At the DFT-LDA level, CaBaF2Cl2 (space group P4mm) (+1.6% uniaxial strain along [001], other dimensions held) shows an ε_s of 11.
According to DFT (PBEsol), NaAgCl2 (space group P4/mmm) (+0.8% biaxial strain in the (110) plane) has an ε_s of 10.